1. monoclinic HfO2, Zr_Hf–La_Hf pair, charge -1, atom: Hf with 7 O at 2.04 to 2.25 Å, 3.4 Å from the defect: r2SCAN ΔSCF (remark: such values missed their lab check, which had only other elements; the frozen core may make Hf's shifts 10 to 20% too large) Hf 4f core-level shift relative to the perfect crystal -0.35 eV, Hf 4f BE shift due to initial-state effects, relative to the perfect lattice -0.33 eV, core-hole screening component of the hafnium 4f XPS chemical shift vs. the defect-free crystal -0.02 eV
2. monoclinic-phase (001) HfO2 on top of a-SiO2, Hf atom (bonded to 6 O at 2.06 to 2.33 Å and 1 Si at 2.86 Å; 2.0 Å from the defect's centre; 0.9 Å into the monoclinic HfO2 from the interface) at an O vacancy (charge -1; spin moment 1 μB; 0.6 Å into the amorphous SiO2 from the interface) in a stack: r2SCAN ΔSCF on HSE06 geometries (remark: atoms' shifts narrowly missed their lab check; one small model of the interface; the mean of any spin-split line; the frozen core made Hf's shifts 21% too large in test molecules) Hf 4f binding energy shift with respect to the average peak position within the monoclinic HfO2 without the defect -1.26 eV
3. all-amorphous HfO2-on-InGaZn4O7 stack, Hf atom (bonded to 7 O at 2.01 to 2.71 Å; 2.7 Å from the defect's centre; 3.9 Å into the amorphous HfO2 from the interface) at interstitial H (charge +1; 1.8 Å into the amorphous HfO2 from the interface) in a stack: HSE06 ΔSCF (remark: atoms' shifts narrowly missed their lab check; one small model of the interface; the frozen core made Hf's shifts 21% too large in test molecules) Hf 4f BE shift vs. the same atom without the defect 0.56 eV
4. ordered Hf0.5Zr0.5O2 in Pc, v_O–Sc_Hf pair, polar orthorhombic phase, Hf and Zr in alternate (001) planes, charge -1, on the O site with 2 Hf at 2.13 to 2.25 Å and 2 Zr at 2.13 to 2.26 Å, atom: Hf with 6 O at 2.05 to 2.19 Å, 2.1 Å from the defect: PBEsol ΔSCF on r2SCAN geometries (remark: such values missed their lab check, which had only other elements; the frozen core may make Hf's shifts 10 to 20% too large) Hf 4f core-level shift relative to the perfect crystal -0.85 eV